According to DFT (LDA), orthorhombic ordered Ta0.5Nb0.5N (space group Pmma, No. 51) has a N(E) within ~0.2 eV of EF of 0.193 states/eV per atom. According to DFT-r2SCAN, rhombohedral AlZn3ScO6 (space group R3m, No. 160) (-0.75% biaxial strain in the (11-20) plane) has a V/N of 11.1 Å³ per atom. According to PBEsol+U+D3(BJ), a sheet of NpSO5 has a valence band maximum below the vacuum level of 7.51 eV. At the SevenNet-0 (machine-learned potential) level, rhombohedral WTl3O3F3 (space group R3, No. 146) (at 8 GPa) shows a V/N of 16.2 Å³ per atom. At the MACE-MPA-0 (machine-learned potential) level, monoclinic Co2Ni2Ru3 (space group C2/m, No. 12) shows a Voigt–Reuss–Hill shear modulus of 123.1 GPa, an aggregate Young's modulus Y (VRH) of 315.2 GPa, a Poisson's ratio (Hill) of 0.281, a vL (polycrystal) of 6.257 km/s, a S-wave velocity of the polycrystalline material of 3.454 km/s and an elastic Debye temperature θD of 495.3 K. According to DFT-PBEsol, cubic NiPt7 (space group Fm-3m, No. 225) (spins ferromagnetic) has a magnetic moment per atom of 0.23 Bohr magnetons per atom. At the r2SCAN+D3(BJ) level, rhombohedral GeCl3 (space group R-3, No. 148) shows a V/N of 29.8 Å³ per atom. At the DFT (LDA) level, hexagonal Sc3As2Se (space group P63/mmc, No. 194) (+3% uniaxial strain along [0001]) shows a N(E) within ~0.4 eV of EF of 0.351 states/eV per atom. According to HSE03, cubic ZnKCl3 (space group Pm-3m, No. 221) has a computed Eg (direct) of 3.346 eV. At the PET-OMAD-S (machine-learned potential) level, rhombohedral sodium trichloride (space group R-3m, No. 166) shows an elastic stiffness coefficient c11 of 14.07 GPa, an elastic stiffness coefficient c12 of 10.20 GPa, an elastic stiffness coefficient c13 of 14.51 GPa, an elastic stiffness coefficient c33 of 55.93 GPa and an elastic stiffness coefficient c44 of 1.59 GPa. At the SevenNet-0 (machine-learned potential) level, tetragonal GaFeMnV (space group P4222, No. 93) shows a Voigt–Reuss–Hill shear modulus of 44.42 GPa, an aggregate Young's modulus Y (VRH) of 123.1 GPa, an ω_max(Γ) of the simulation cell of 263.6 cm-1, a relative energy vs. F-43m ordering of -19.90 meV/atom, a Poisson's ratio (Hill) of 0.385 and a vL (polycrystal) of 5.433 km/s. At the DFT-PBEsol level, orthorhombic iridium tetrafluoride (space group Fdd2, No. 43) (+0.5% biaxial strain in the (100) plane) shows a N(E) within ~0.2 eV of EF of 0.701 states/eV per atom, an electron spin polarization in an energy window around EF of -89.79 %, a highest spin magnetic moment among all atomic sites of 0.657 μ_B, a strain energy per atom of -0.082 meV/atom and an average in-plane stress (σxx + σyy)/2 (tensile > 0) of 0.255 GPa. According to vdW-DF-cx, TiCoRhSi (space group Cmmm) has a N(E) within ~0.4 eV of EF of 0.661 states/eV per atom. According to DFT-PBEsol, Ni7Sn (space group Fm-3m) (at 1.5 GPa) has a magnetic moment per atom of 0.30 Bohr magnetons per atom. According to PET-OMat-S (machine-learned potential), orthorhombic Ga6Co5 (space group Immm, No. 71) (+2% uniaxial strain along [100], other dimensions held) has a strain energy per atom of 3.971 meV/atom and a stress along the uniaxial loading direction (positive for tension) of 4.839 GPa. According to LMBJ, tetragonal potassium tellurate (space group I4/mmm, No. 139) (on the lattice of Rb2TeO4) has a me* of 1.04 m_e.